Relaxed structures from a DFT study of a C vacancy near the interface of SiO2 on 4H-SiC(1-100)

They can include metastable forms and reference structures, such as a clean host or a free molecule. Learned potentials proposed many of the starting structures, and made any amorphous part.

A periodic cell (C79H4O69Si112), relaxed in HSE06:
264
Lattice="12.3112 0 0 0 10.0772 0 -0.1149 0.7693 25.09" pbc="T T T"
Si 7.617 5.202 0.127
Si 4.519 5.324 0.149
C 4.61 7.243 0.149
C 7.762 7.115 0.181
C 1.494 7.21 0.249
H 3.041 10.057 0.193
Si 10.756 5.186 0.34
Si 1.477 5.318 0.336
C 10.739 7.08 0.361
C 6.066 4.623 0.983
Si 6.172 7.836 1.04
Si 3.036 2.812 1.129
C 9.147 4.58 1.065
Si 3.063 7.79 1.137
Si 12.291 2.673 1.179
Si 6.109 2.752 1.184
C 12.288 4.56 1.188
C 3.045 4.705 1.185
Si 9.207 7.81 1.189
Si 12.279 7.785 1.19
C 3.048 9.657 1.216
C 6.184 9.722 1.187
C 9.177 9.709 1.214
C 12.233 9.663 1.215
Si 9.178 2.747 1.273
Si 4.598 0.234 2.04
C 1.534 2.109 2.036
C 4.559 2.132 2.018
Si 1.502 0.215 2.055
Si 10.721 0.21 2.118
C 10.739 2.105 2.092
Si 7.665 0.263 2.156
C 7.638 2.223 2.202
Si 6.249 5.319 2.745
Si 9.005 5.296 2.806
C 6.143 7.189 2.824
Si 3.09 5.266 2.947
C 3.06 7.149 2.92
C 12.28 7.108 2.945
C 9.204 7.158 2.926
Si 12.239 5.212 2.954
Si 1.519 2.716 3.821
Si 4.601 2.723 3.809
C 1.514 4.605 3.837
C 4.708 4.616 3.785
C 10.603 4.601 3.805
Si 1.514 7.747 3.827
Si 7.66 7.742 3.803
Si 10.746 7.731 3.836
Si 4.604 7.765 3.78
C 1.503 9.641 3.829
C 4.597 9.65 3.815
Si 10.723 2.71 3.853
C 7.671 9.629 3.88
C 10.739 9.618 3.865
Si 7.672 2.774 4.066
Si 3.053 0.19 4.703
Si 6.123 0.171 4.734
Si 12.28 0.185 4.727
C 3.056 2.092 4.698
C 6.093 2.053 4.745
C 12.282 2.089 4.71
Si 9.213 0.156 4.763
C 9.239 2.035 4.78
C 7.67 6.983 5.532
Si 7.68 4.983 5.604
Si 1.51 5.213 5.615
Si 4.619 5.211 5.575
Si 10.715 5.203 5.596
C 1.514 7.107 5.606
C 4.602 7.105 5.562
C 10.747 7.091 5.604
Si 3.048 2.688 6.475
Si 6.104 2.662 6.503
Si 9.239 2.659 6.542
Si 12.279 2.688 6.489
C 6.101 4.543 6.507
C 9.241 4.542 6.543
C 3.066 4.58 6.481
C 12.265 4.577 6.486
Si 3.064 7.723 6.476
Si 6.149 7.676 6.456
Si 9.197 7.673 6.476
Si 12.28 7.721 6.498
C -0.028 9.61 6.496
C 3.049 9.612 6.476
C 6.141 9.578 6.487
C 9.208 9.574 6.514
C 4.576 2.034 7.349
C 7.667 2.042 7.369
C 10.771 2.043 7.424
C 1.501 2.06 7.356
Si 1.509 10.241 7.374
Si 4.592 10.218 7.36
Si 7.673 10.221 7.38
Si 10.754 10.223 7.404
C 6.151 7.081 8.24
Si 3.061 5.2 8.274
Si 6.125 5.193 8.254
Si 9.215 5.195 8.292
Si 12.259 5.202 8.277
C -0.038 7.095 8.283
C 3.066 7.094 8.263
C 9.209 7.084 8.267
Si 1.49 2.672 9.126
Si 4.589 2.674 9.092
Si 7.666 2.675 9.134
C 1.492 4.564 9.138
C 7.658 4.561 9.111
Si 1.516 7.718 9.146
Si 4.627 7.702 9.138
C 4.598 9.583 9.124
Si 10.762 2.683 9.202
C 4.606 4.565 9.176
C 10.737 4.576 9.228
Si 7.677 7.716 9.151
Si 10.73 7.718 9.182
C 1.503 9.604 9.151
C 7.683 9.601 9.151
C 10.759 9.604 9.181
C 3.05 2.018 9.917
C 6.109 2.04 9.963
C 9.2 2.05 10.027
Si 3.061 10.199 10.007
Si 6.13 10.234 9.994
Si 9.22 10.245 10.048
C -0.006 2.07 10.115
Si -0.019 10.243 10.084
Si 1.483 5.21 10.908
Si 7.649 5.206 10.852
C 1.52 7.101 10.922
C 4.669 7.085 10.925
C 7.682 7.106 10.936
Si 4.647 5.192 10.982
Si 10.721 5.23 11.027
C 10.711 7.123 10.991
Si 3.034 2.674 11.61
Si 6.068 2.65 11.712
C 3.031 4.562 11.738
Si 9.212 2.661 11.796
C 9.121 4.539 11.789
Si -0.028 7.737 11.801
Si 3.112 7.67 11.765
Si 6.177 7.779 11.828
C 3.076 9.542 11.787
C 6.139 9.652 11.759
C 9.224 9.671 11.836
Si -0.007 2.727 11.927
C 6.206 4.522 11.857
C -0.039 4.624 11.926
Si 9.175 7.794 11.871
C -0.016 9.6 11.879
C 4.515 2.067 12.587
C 7.605 2.098 12.634
Si 4.592 10.254 12.645
C 1.617 2.027 12.655
C 10.74 2.064 12.712
Si 1.572 10.198 12.682
Si 7.65 10.309 12.664
Si 10.766 10.27 12.787
O 8.693 4.915 13.142
O 3.28 6.9 13.218
O 12.244 7.079 13.301
Si 2.986 5.312 13.439
Si 7.152 4.42 13.518
O 6.388 7.482 13.456
O 8.971 7.544 13.501
Si 0.087 5.486 13.607
H 10.674 2.45 13.737
O 2.124 2.499 13.936
O 7.313 2.808 13.873
Si 3.763 2.758 14.118
H 4.628 9.803 14.05
O 1.565 5.227 14.188
O 1.731 9.694 14.211
O 7.611 9.707 14.178
O 3.999 4.383 14.311
Si 7.658 8.081 14.327
O 10.829 9.819 14.361
O 11.389 5.074 14.794
O 6.63 5.097 14.851
O 4.2 2.081 15.49
O 2.795 7.739 15.748
Si 1.766 8.997 15.662
O 7.659 7.82 15.921
Si 11.192 9.418 15.892
O 0.241 8.532 15.968
Si 11.339 4.685 16.361
Si 6.107 5.16 16.374
O 11.015 3.104 16.457
O 5.078 6.412 16.453
O 9.959 8.687 16.602
O 2.293 10.105 16.731
O 11.513 0.629 16.793
Si 3.991 7.528 16.833
Si 4.2 2.841 16.919
O 5.485 3.791 16.964
O 2.956 3.854 17.106
O 0.452 4.931 17.13
O 10.132 5.469 17.072
O 4.627 9.027 17.09
O 7.428 5.275 17.243
Si 8.508 8.363 17.229
Si 11.694 2.043 17.47
O 0.931 2.431 17.715
Si 3.593 10.155 17.707
Si 1.53 3.931 17.839
O 4.187 1.571 17.928
O 7.782 9.651 17.95
Si 8.803 5.547 17.989
O 3.264 7.11 18.223
O 8.675 7.151 18.326
O 11.032 2.158 18.929
O 8.898 4.381 19.126
O 3.175 9.61 19.174
O 1.794 4.348 19.375
Si 8.013 10.236 19.481
Si 3.328 8.037 19.552
O 9.582 9.821 19.622
O 7.883 1.819 19.755
O 4.804 7.813 20.152
Si 8.551 3.279 20.291
O 11.694 8.201 20.361
Si 11.267 2.194 20.529
O 2.078 7.64 20.463
O 6.996 9.367 20.451
Si 10.666 9.414 20.744
Si 1.19 4.371 20.872
O 11.524 0.681 21.049
O 0.174 3.124 21.016
O 9.886 2.82 21.086
O 0.387 5.775 21.055
Si 0.611 7.381 21.073
Si 6.097 8.126 21.06
O 6.929 6.741 21.221
O 7.774 4.234 21.39
O 9.674 9.018 21.946
O 2.409 4.174 21.953
Si 7.796 5.698 22.12
O 9.235 6.47 22.334
O 5.481 8.423 22.519
O 0.639 7.926 22.581
Si 9.374 7.929 23.062
O 2.93 9.04 23.135
Si 2.721 4.54 23.498
Si 4.471 8.996 23.619
O 4.053 5.478 23.734
O 7.293 5.517 23.658
Si 1.403 8.829 23.658
O 0.742 10.329 23.704
O 4.97 10.556 23.774
O 7.644 0.931 23.881
O 10.475 0.915 23.931
O 1.432 5.433 23.933
O 8.003 8.281 23.901
H 10.735 5.557 24.015
O 10.645 8.155 24.046
Si 11.969 1.066 24.591
Si 6.182 1.173 24.586
Si 9.053 1.25 24.639
O 2.871 3.297 24.572
O -0.103 2.681 24.791
O 6.011 2.78 24.799
O 9.029 2.862 24.871

A periodic cell (C79H4O69Si112, charge -1, net moment 1 μB), relaxed in HSE06:
264
Lattice="12.3112 0 0 0 10.0772 0 -0.1149 0.7693 25.09" pbc="T T T"
Si 7.585 5.145 0.24
Si 4.466 5.273 0.16
C 7.74 7.051 0.22
C 4.57 7.183 0.166
H 3.004 10.022 0.187
Si 1.407 5.28 0.339
C 1.448 7.172 0.26
C 10.703 7.017 0.429
Si 10.621 5.134 0.529
C 5.989 4.554 0.977
Si 6.053 2.679 1.121
Si 2.987 2.78 1.132
Si 6.136 7.747 1.072
Si 3.027 7.753 1.145
Si 12.247 2.642 1.194
C 12.238 4.526 1.22
C 2.978 4.671 1.184
Si 9.176 7.735 1.249
Si 12.245 7.748 1.222
C 3.012 9.622 1.21
C 6.136 9.631 1.17
C 9.165 9.636 1.213
C 12.204 9.628 1.225
Si 9.132 2.69 1.287
C 9.026 4.532 1.331
Si 4.567 0.194 2.029
C 7.577 2.039 2.045
C 1.495 2.082 2.045
C 4.515 2.093 2.001
Si 1.473 0.189 2.06
Si 7.629 0.171 2.102
Si 10.691 0.178 2.128
C 10.706 2.072 2.108
Si 6.127 5.131 2.817
Si 3.024 5.248 2.947
C 3.035 7.133 2.928
C 6.135 7.097 2.859
Si 12.239 5.194 2.991
C 9.177 7.107 2.999
C 12.266 7.095 2.976
Si 8.963 5.19 3.235
Si 1.494 2.708 3.826
Si 4.552 2.714 3.79
Si 7.598 2.758 3.768
C 4.561 4.596 3.786
Si 1.5 7.743 3.836
Si 4.601 7.741 3.773
Si 7.644 7.747 3.829
C 1.486 9.632 3.836
C 4.581 9.635 3.807
Si 10.715 2.711 3.864
C 1.493 4.597 3.853
C 10.705 4.586 3.877
Si 10.722 7.723 3.862
C 7.646 9.63 3.858
C 10.72 9.617 3.879
Si 3.04 0.185 4.697
Si 6.111 0.197 4.702
Si 9.183 0.194 4.74
Si 12.267 0.186 4.732
C 3.03 2.079 4.698
C 6.089 2.083 4.676
C 9.171 2.084 4.721
C 12.27 2.08 4.724
Si 4.631 5.232 5.544
Si 7.859 5.293 5.49
Si 1.529 5.229 5.62
Si 10.772 5.222 5.633
C 1.521 7.124 5.62
C 4.612 7.129 5.569
C 10.756 7.117 5.637
C 7.685 7.174 5.622
Si 6.15 2.726 6.42
C 6.215 4.612 6.355
Si -0.024 2.712 6.487
Si 3.056 2.714 6.46
Si 9.216 2.718 6.486
C -0.003 4.6 6.521
C 3.09 4.604 6.482
C 9.268 4.6 6.544
Si -0.021 7.747 6.509
Si 3.075 7.746 6.475
Si 6.146 7.762 6.471
Si 9.22 7.767 6.505
C -0.023 9.634 6.508
C 3.055 9.637 6.48
C 6.133 9.648 6.48
C 9.222 9.649 6.516
C 4.609 2.098 7.309
C 7.671 2.091 7.346
Si 4.6 10.278 7.342
C 1.512 2.085 7.356
C 10.762 2.097 7.399
Si 1.517 10.268 7.37
Si 7.676 10.277 7.363
Si 10.76 10.28 7.395
Si 6.175 5.236 8.165
C 6.161 7.125 8.237
Si -0.025 5.232 8.291
Si 3.082 5.229 8.262
Si 9.241 5.238 8.28
C -0.022 7.125 8.298
C 3.078 7.124 8.266
C 9.23 7.131 8.281
Si 1.506 2.705 9.117
Si 4.614 2.716 9.055
Si 7.677 2.719 9.105
C 1.519 4.595 9.148
C 4.649 4.605 9.126
C 7.676 4.605 9.087
Si 1.531 7.749 9.148
Si 4.64 7.738 9.128
Si 7.69 7.758 9.142
C 4.61 9.625 9.112
C 7.692 9.644 9.14
Si 10.768 2.724 9.18
C 10.756 4.614 9.233
Si 10.747 7.758 9.186
C 1.516 9.636 9.154
C 10.771 9.647 9.178
C 3.074 2.055 9.897
C 6.124 2.079 9.944
C 9.208 2.09 10.012
Si 3.077 10.235 9.995
Si 6.141 10.274 9.979
Si 9.228 10.284 10.035
C 0.004 2.105 10.103
Si -0.008 10.278 10.078
Si 7.663 5.243 10.827
Si 1.504 5.241 10.907
Si 4.675 5.228 10.944
C 1.536 7.132 10.929
C 4.683 7.122 10.917
C 7.695 7.143 10.931
Si 10.737 5.265 11.023
C 10.727 7.159 10.998
Si 3.055 2.706 11.589
Si 6.084 2.684 11.69
C 3.061 4.594 11.721
C 6.152 9.688 11.748
Si 9.223 2.696 11.779
C 6.223 4.556 11.837
C 9.133 4.575 11.778
Si 3.129 7.702 11.76
Si -0.013 7.768 11.805
Si 6.19 7.814 11.817
C 3.09 9.575 11.783
C 9.234 9.705 11.828
Si 0.005 2.758 11.911
C -0.023 4.655 11.927
Si 9.187 7.829 11.864
C -0.003 9.632 11.88
C 1.634 2.059 12.636
C 4.532 2.099 12.573
C 7.617 2.132 12.621
Si 4.607 10.288 12.633
C 10.751 2.095 12.702
Si 1.586 10.231 12.675
Si 7.661 10.343 12.654
Si 10.774 10.3 12.777
O 8.702 4.951 13.131
O 3.305 6.929 13.214
O -0.052 7.106 13.307
Si 3.011 5.34 13.424
O 6.395 7.518 13.45
Si 7.16 4.453 13.496
O 8.981 7.58 13.498
Si 0.105 5.511 13.606
H 10.683 2.485 13.726
O 2.138 2.533 13.919
O 7.323 2.844 13.859
H 4.645 9.841 14.04
Si 3.777 2.784 14.101
O 1.589 5.255 14.175
O 1.741 9.732 14.212
O 7.619 9.741 14.172
O 4.015 4.407 14.307
Si 7.666 8.115 14.319
O 10.823 9.837 14.354
O 6.633 5.121 14.835
O 11.414 5.098 14.805
O 4.199 2.091 15.473
O 2.796 7.751 15.735
Si 1.768 9.012 15.652
O 7.664 7.842 15.915
O 0.242 8.537 15.947
Si 11.19 9.422 15.879
O 11.031 3.101 16.446
Si 11.348 4.686 16.364
Si 6.107 5.165 16.356
O 5.076 6.415 16.448
O 9.963 8.694 16.608
O 2.292 10.1 16.746
O 11.526 0.628 16.778
Si 3.989 7.532 16.822
Si 4.201 2.84 16.905
O 5.483 3.795 16.946
O 2.953 3.845 17.101
O 0.457 4.929 17.14
O 10.132 5.441 17.094
O 4.632 9.027 17.08
O 7.429 5.272 17.226
Si 8.511 8.358 17.234
Si 11.694 2.037 17.466
O 0.926 2.428 17.731
Si 3.601 10.149 17.71
Si 1.533 3.926 17.846
O 4.193 1.569 17.914
Si 8.793 5.526 17.999
O 7.779 9.63 17.977
O 3.254 7.115 18.208
O 8.676 7.135 18.321
O 11.009 2.123 18.916
O 8.851 4.357 19.137
O 3.207 9.599 19.182
O 1.808 4.341 19.377
Si 7.99 10.195 19.521
Si 3.332 8.019 19.554
O 9.555 9.785 19.675
O 7.853 1.782 19.786
O 4.805 7.756 20.148
Si 8.523 3.25 20.314
O 11.687 8.185 20.351
Si 11.25 2.165 20.518
O 2.068 7.633 20.452
O 6.979 9.305 20.48
Si 10.656 9.38 20.783
Si 1.175 4.354 20.866
O 0.157 3.107 20.977
O 0.375 5.761 21.031
O 11.512 0.659 21.052
O 9.874 2.794 21.077
Si 0.601 7.366 21.069
Si 6.082 8.055 21.092
O 6.909 6.671 21.279
O 7.761 4.187 21.43
O 2.372 4.145 21.957
O 9.702 8.962 22.002
Si 7.798 5.643 22.189
O 9.237 6.427 22.33
O 5.436 8.333 22.534
O 0.61 7.904 22.575
Si 9.375 7.861 23.11
O 2.897 8.978 23.148
Si 2.662 4.513 23.509
Si 4.437 8.923 23.639
O 7.367 5.445 23.745
O 3.988 5.454 23.729
Si 1.369 8.789 23.677
O 0.72 10.295 23.712
O 4.952 10.477 23.743
O 7.63 0.899 23.893
O 10.458 0.861 23.931
O 1.359 5.395 23.931
O 7.994 8.206 23.934
O 10.64 8.043 24.105
H 10.431 5.453 24.215
Si 11.944 1.029 24.606
Si 6.147 1.099 24.575
O 2.812 3.265 24.572
Si 9.043 1.213 24.653
O 5.906 2.701 24.737
O 12.18 2.644 24.803
O 9.069 2.835 24.862

A periodic cell (C79H4O69Si112, charge -2), relaxed in HSE06:
264
Lattice="12.3112 0 0 0 10.0772 0 -0.1149 0.7693 25.09" pbc="T T T"
Si 7.591 5.128 0.196
Si 4.48 5.272 0.157
C 7.734 7.039 0.212
C 4.575 7.184 0.159
H 3.016 10.022 0.19
C 1.456 7.163 0.266
Si 1.411 5.269 0.357
C 10.706 6.998 0.432
Si 10.634 5.111 0.495
C 6 4.562 0.964
Si 6.082 2.684 1.124
Si 3.005 2.78 1.138
Si 3.035 7.751 1.148
Si 6.139 7.766 1.061
Si 12.254 2.627 1.198
Si 9.147 2.675 1.239
C 9.033 4.493 1.2
C 12.243 4.508 1.226
C 2.993 4.671 1.187
Si 12.243 7.729 1.228
C 3.025 9.621 1.212
C 6.143 9.639 1.158
C 9.174 9.597 1.21
C 12.215 9.611 1.23
Si 9.168 7.682 1.275
Si 4.583 0.203 2.027
C 7.606 2.013 2.026
C 1.512 2.074 2.044
C 4.537 2.1 1.997
Si 1.483 0.182 2.061
Si 7.647 0.158 2.093
Si 10.693 0.155 2.13
C 10.713 2.052 2.104
Si 6.202 5.257 2.778
C 6.108 7.168 2.845
C 3.04 7.138 2.932
Si 3.057 5.25 2.952
Si 12.207 5.167 3.002
C 9.134 7.037 3.01
C 12.26 7.073 2.978
Si 8.633 4.967 3.234
Si 1.52 2.706 3.825
Si 4.613 2.738 3.781
Si 7.785 2.745 3.752
C 4.638 4.621 3.777
Si 1.495 7.732 3.832
Si 7.646 7.74 3.829
Si 10.687 7.666 3.848
Si 4.6 7.773 3.773
C 1.502 9.624 3.837
C 4.598 9.666 3.813
Si 10.738 2.701 3.864
C 1.511 4.594 3.851
C 10.674 4.554 3.881
C 7.664 9.628 3.86
C 10.732 9.574 3.875
Si 3.055 0.199 4.693
Si 6.147 0.229 4.693
Si 9.213 0.157 4.747
Si 12.275 0.168 4.723
C -0.009 2.061 4.72
C 3.072 2.095 4.691
C 6.174 2.138 4.655
C 9.243 2.015 4.754
Si 4.649 5.244 5.546
Si 7.812 5.293 5.533
Si 1.529 5.224 5.616
Si 10.751 5.199 5.61
C 1.524 7.12 5.621
C 4.619 7.143 5.57
C 10.751 7.098 5.64
C 7.68 7.185 5.641
Si 6.174 2.74 6.416
C 6.195 4.621 6.412
Si -0.012 2.708 6.478
Si 3.073 2.721 6.453
Si 9.236 2.709 6.488
C -0.005 4.595 6.519
C 3.098 4.611 6.48
Si -0.026 7.735 6.5
Si 3.079 7.75 6.469
Si 6.152 7.777 6.473
Si 9.221 7.753 6.509
C -0.016 9.625 6.508
C 3.063 9.642 6.479
C 9.234 9.631 6.53
C 6.142 9.667 6.478
C 9.264 4.591 6.56
C 4.625 2.103 7.306
Si 4.609 10.286 7.336
C 1.527 2.085 7.353
C 7.686 2.091 7.353
C 10.78 2.091 7.409
Si 1.524 10.268 7.362
Si 7.688 10.277 7.361
Si 10.769 10.274 7.393
Si 6.17 5.242 8.187
C 6.162 7.134 8.246
Si -0.023 5.227 8.282
Si 3.088 5.232 8.259
Si 9.245 5.23 8.283
C -0.018 7.121 8.299
C 3.083 7.128 8.268
C 9.234 7.123 8.292
Si 1.515 2.705 9.11
Si 4.624 2.72 9.052
Si 7.687 2.721 9.104
C 1.524 4.595 9.147
C 4.646 4.608 9.146
C 7.678 4.606 9.102
Si 1.534 7.749 9.142
Si 4.643 7.744 9.128
Si 7.695 7.758 9.143
C 4.616 9.63 9.113
C 7.699 9.644 9.144
Si 10.778 2.722 9.18
C 10.764 4.612 9.242
Si 10.752 7.754 9.184
C 1.522 9.636 9.153
C 10.778 9.644 9.182
C 3.083 2.056 9.897
C 6.132 2.08 9.948
C 9.217 2.09 10.017
Si 3.083 10.237 9.99
Si 6.149 10.276 9.976
Si 9.236 10.284 10.033
C 0.015 2.104 10.106
Si -0.001 10.277 10.073
Si 7.67 5.245 10.833
Si 1.509 5.242 10.903
C 1.54 7.133 10.929
C 4.686 7.125 10.923
C 7.699 7.144 10.938
Si 4.676 5.23 10.951
Si 10.743 5.264 11.023
C 10.733 7.158 11.003
Si 3.061 2.708 11.586
Si 6.091 2.686 11.689
C 3.063 4.595 11.729
Si 9.229 2.698 11.779
C 6.227 4.558 11.847
C 9.139 4.577 11.786
Si 3.132 7.703 11.76
Si -0.007 7.767 11.803
Si 6.194 7.816 11.818
C 3.096 9.577 11.783
C 6.157 9.69 11.75
C 9.239 9.706 11.831
Si 0.012 2.759 11.908
C -0.016 4.655 11.93
Si 9.193 7.829 11.864
C 0.003 9.632 11.88
C 1.64 2.061 12.637
C 4.538 2.102 12.576
C 7.623 2.134 12.625
Si 4.612 10.29 12.631
C 10.758 2.096 12.702
Si 1.592 10.233 12.668
Si 7.667 10.345 12.652
Si 10.78 10.302 12.772
O 8.709 4.949 13.142
O 3.303 6.932 13.219
O -0.043 7.108 13.31
Si 3.013 5.342 13.426
Si 7.165 4.452 13.499
O 6.399 7.521 13.455
O 8.987 7.582 13.502
Si 0.114 5.512 13.603
H 10.691 2.484 13.726
O 2.143 2.531 13.922
O 7.33 2.843 13.866
H 4.648 9.845 14.04
Si 3.781 2.787 14.099
O 1.594 5.255 14.186
O 1.743 9.737 14.209
O 7.626 9.745 14.174
O 4.017 4.41 14.313
Si 7.671 8.119 14.317
O 10.831 9.842 14.354
O 6.639 5.12 14.842
O 11.422 5.098 14.803
O 4.203 2.099 15.476
Si 1.773 9.02 15.646
O 2.802 7.761 15.734
O 7.67 7.846 15.914
Si 11.197 9.429 15.875
O 0.249 8.544 15.951
Si 11.351 4.692 16.362
Si 6.108 5.173 16.359
O 11.03 3.109 16.455
O 5.078 6.424 16.451
O 9.971 8.699 16.605
O 2.296 10.112 16.737
O 11.53 0.636 16.776
Si 3.99 7.541 16.825
Si 4.2 2.849 16.906
O 5.482 3.804 16.954
O 2.952 3.854 17.106
O 0.456 4.935 17.147
O 10.132 5.455 17.077
O 4.632 9.036 17.087
O 7.426 5.284 17.235
Si 8.518 8.366 17.23
Si 11.695 2.042 17.471
O 0.929 2.434 17.731
Si 3.598 10.159 17.71
O 4.192 1.577 17.916
Si 1.533 3.932 17.853
Si 8.8 5.536 17.992
O 7.788 9.64 17.967
O 3.248 7.124 18.206
O 8.686 7.144 18.317
O 11.014 2.122 18.92
O 8.875 4.358 19.117
O 3.187 9.61 19.177
O 1.808 4.342 19.384
Si 7.994 10.206 19.514
Si 3.321 8.031 19.553
O 9.557 9.792 19.674
O 7.859 1.794 19.765
O 4.799 7.782 20.133
Si 8.526 3.261 20.3
O 2.06 7.637 20.447
O 11.685 8.189 20.355
Si 11.248 2.167 20.526
O 6.97 9.329 20.464
Si 10.65 9.381 20.791
Si 1.175 4.357 20.876
O 0.156 3.11 20.977
O 0.373 5.763 21.029
O 11.507 0.661 21.055
O 9.871 2.801 21.072
Si 0.597 7.369 21.078
Si 6.079 8.074 21.079
O 6.914 6.692 21.224
O 7.75 4.205 21.389
O 2.371 4.148 21.962
O 9.69 8.956 21.996
Si 7.78 5.661 22.159
O 9.223 6.43 22.32
O 5.436 8.34 22.521
O 0.613 7.901 22.581
Si 9.365 7.86 23.117
O 2.903 8.971 23.14
Si 2.667 4.516 23.52
Si 4.443 8.926 23.64
O 3.988 5.461 23.72
O 7.294 5.468 23.685
Si 1.379 8.781 23.689
O 0.736 10.288 23.714
O 4.96 10.481 23.736
O 10.477 0.819 23.924
O 7.636 0.875 23.883
O 1.363 5.392 23.94
O 7.982 8.205 23.924
O 10.625 8.053 24.108
H 10.569 5.487 24.16
Si 11.953 1.01 24.614
Si 6.16 1.106 24.572
O 2.827 3.266 24.573
Si 9.056 1.163 24.65
O 5.928 2.71 24.73
O 12.191 2.625 24.804
O 9.103 2.781 24.829
